Simulation summary

lithium oxide (Li2O) (P42/mnm) / r²SCAN / G 31 GPa / modulus of elasticity in tension 80 GPa; vs measured: Li2O (Fm-3m): Young's modulus = 140 GPa (ceramic)
LiAuGa2Te4 (I-4) / r²SCAN+rVV10 / G 17 GPa / modulus of elasticity in tension 46 GPa
HfGeSe3 (R3m) / r²SCAN+D4 / G 19 GPa / modulus of elasticity in tension 46 GPa
arsenopyrite-type FeAsSe / r²SCAN / G 112 GPa / modulus of elasticity in tension 263 GPa